Crystal & Space group & Functional & Result \\
\hline
CrFe4Pd15 & P4/mmm & r2SCAN & mean Bader charge (Cr) 1.00 e; mean Bader charge (Fe) 0.85 e; mean Bader charge (Pd) -0.29 e \\
Dy3CuSiS7 & P63 & r2SCAN & mean Bader charge (Dy) 1.98 e; mean Bader charge (Cu) 0.38 e; mean Bader charge (Si) 2.71 e; mean Bader charge (S) -1.29 e \\
ZrNp₃Na₃S₈ & R-3m & r2SCAN & mean Bader charge (Na) 0.87 e; mean Bader charge (Np) 1.88 e; mean Bader charge (Zr) 2.19 e; mean Bader charge (S) -1.31 e \\
Au₂SiS₃ & Cmc2₁ & r2SCAN+rVV10 & mean Bader charge (Au) 0.18 e; mean Bader charge (Si) 2.65 e; mean Bader charge (S) -1.00 e \\
C₆H₈MnN₈O₄ & Pnnm & r2SCAN+rVV10 & mean Bader charge (Mn) 1.56 e; mean Bader charge (C) 1.28 e; mean Bader charge (O) -1.28 e; mean Bader charge (N) -0.84 e; mean Bader charge (H) 0.32 e \\
Sr2MgIn4Ga3 & P-4m2 & r2SCAN & mean Bader charge (Sr) 1.39 e; mean Bader charge (Mg) 1.41 e; mean Bader charge (In) -0.63 e; mean Bader charge (Ga) -0.55 e \\
Y4Pt3Ag & R-3m & r2SCAN & mean Bader charge (Y) 1.72 e; mean Bader charge (Pt) -1.95 e; mean Bader charge (Ag) -1.02 e \\
InY₅Si₂ & I4/mcm & r2SCAN & mean Bader charge (Y) 1.41 e; mean Bader charge (In) -2.57 e; mean Bader charge (Si) -2.20 e \\
YOsB4 & Pbam & r2SCAN & mean Bader charge (Y) 1.81 e; mean Bader charge (Os) -0.09 e; mean Bader charge (B) -0.43 e \\
PuSr₂K₃O₆ & C2/m & r2SCAN+U & mean Bader charge (K) 0.81 e; mean Bader charge (Sr) 1.56 e; mean Bader charge (Pu) 2.51 e; mean Bader charge (O) -1.35 e \\
Ag₅Ca₂F₁₂ & P-1 & r2SCAN & mean Bader charge (Ag) 1.05 e; mean Bader charge (Ca) 1.69 e; mean Bader charge (F) -0.72 e \\
NiMgEuH₄ & P2₁3 & r2SCAN & mean Bader charge (Eu) 1.42 e; mean Bader charge (Mg) 1.61 e; mean Bader charge (Ni) -0.53 e; mean Bader charge (H) -0.63 e \\
Bi₂Ga₂Ca & R-3m & r2SCAN+rVV10 & mean Bader charge (Ca) 1.40 e; mean Bader charge (Ga) 0.26 e; mean Bader charge (Bi) -0.95 e \\
Ta2FeRh9 & P4/mmm & r2SCAN & mean Bader charge (Ta) 1.61 e; mean Bader charge (Fe) 0.77 e; mean Bader charge (Rh) -0.44 e \\
MgHgS2 & Pna21 & r2SCAN & mean Bader charge (Mg) 1.68 e; mean Bader charge (Hg) 0.60 e; mean Bader charge (S) -1.14 e \\
InZnIr₂Co₂Ti₂ & P-4m2 & r2SCAN & mean Bader charge (Ti) 1.50 e; mean Bader charge (Co) -0.22 e; mean Bader charge (Ir) -1.64 e; mean Bader charge (Zn) 0.30 e; mean Bader charge (In) 0.43 e \\
V3W2Mo3 & Immm & r2SCAN & mean Bader charge (V) 0.70 e; mean Bader charge (W) -0.31 e; mean Bader charge (Mo) -0.49 e \\
Ga₂Ba₂As₂P & C2/m & r2SCAN+rVV10 & mean Bader charge (Ba) 1.34 e; mean Bader charge (Ga) 0.53 e; mean Bader charge (As) -1.14 e; mean Bader charge (P) -1.46 e \\
C₁₈H₁₅CrNO₃ & P-1 & r2SCAN+rVV10 & mean Bader charge (N) -1.31 e; mean Bader charge (H) 0.07 e; mean Bader charge (Cr) 1.18 e; mean Bader charge (C) 0.15 e; mean Bader charge (O) -1.24 e \\
Sc7Ni2S2 & Imm2 & r2SCAN & mean Bader charge (Sc) 1.28 e; mean Bader charge (Ni) -2.79 e; mean Bader charge (S) -1.70 e \\
CeRbSeS & R3m & r2SCAN+rVV10 & mean Bader charge (Rb) 0.79 e; mean Bader charge (Ce) 1.85 e; mean Bader charge (Se) -1.29 e; mean Bader charge (S) -1.35 e \\
Re2TeSe2S & P-1 & r2SCAN+rVV10 & mean Bader charge (Re) 0.75 e; mean Bader charge (Te) 0.01 e; mean Bader charge (Se) -0.46 e; mean Bader charge (S) -0.60 e \\
MnZrAs₂ & P4/nmm & r2SCAN & mean Bader charge (Zr) 1.64 e; mean Bader charge (Mn) 0.43 e; mean Bader charge (As) -1.03 e \\
CuRu₃Hf₄ & Pmmm & r2SCAN & mean Bader charge (Hf) 1.52 e; mean Bader charge (Ru) -1.68 e; mean Bader charge (Cu) -1.03 e \\
Sc(SO4)Cl & P4/nmm & r2SCAN & mean Bader charge (Sc) 2.18 e; mean Bader charge (S) 4.16 e; mean Bader charge (Cl) -0.69 e; mean Bader charge (O) -1.41 e \\
Ca2Pt3Ge2 & C2/m & r2SCAN & mean Bader charge (Ca) 1.40 e; mean Bader charge (Pt) -0.97 e; mean Bader charge (Ge) 0.06 e \\
Ca₆GeO₈ & Fm-3m & r2SCAN & mean Bader charge (Ca) 1.54 e; mean Bader charge (Ge) 2.41 e; mean Bader charge (O) -1.46 e \\
Pt3Cd2Ga & R-3m & r2SCAN & mean Bader charge (Pt) -0.69 e; mean Bader charge (Cd) 0.66 e; mean Bader charge (Ga) 0.74 e \\
C₁₁H₁₂Cl₂N₂OS & P-1 & r2SCAN+rVV10 & mean Bader charge (C) 0.26 e; mean Bader charge (H) 0.12 e; mean Bader charge (O) -1.24 e; mean Bader charge (N) -1.33 e; mean Bader charge (S) 0.01 e; mean Bader charge (Cl) -0.22 e \\
Tc₂AcNaO₈ & I-4 & r2SCAN & mean Bader charge (Na) 0.91 e; mean Bader charge (Ac) 2.41 e; mean Bader charge (Tc) 2.43 e; mean Bader charge (O) -1.02 e \\
AlCrV₄ & P2/m & r2SCAN & mean Bader charge (V) 0.17 e; mean Bader charge (Cr) -0.35 e; mean Bader charge (Al) -0.31 e \\
V₃AgO₈ & C2/m & r2SCAN & mean Bader charge (Ag) 0.87 e; mean Bader charge (V) 2.32 e; mean Bader charge (O) -0.98 e \\